formula	space group	functional	mixing energy relative to MgPdSb and MgAgSb in the F-43m structure [meV per atom]
tetragonal Mg2AgPdSb2	P-4m2, tetragonal	DFT-LDA	-15.53